With PBEsol, we obtain for PdNi4 (#87) a magnetic moment of 0.59 μB/atom.
With PET-MAD-S 1.6+D3(BJ) (machine-learned potential), we obtain for Al7P2Sb5 (#160) a volume of 26.4 Å³/atom.
Calculations on BaLaS2F (#129) with PET-OMat-S (machine-learned potential) (remark: without LO-TO splitting) yield a highest zone-center phonon of 353 cm-1.
With r2SCAN, we obtain for Pb3CdS4 (#47) a formation energy of -0.68 eV/atom.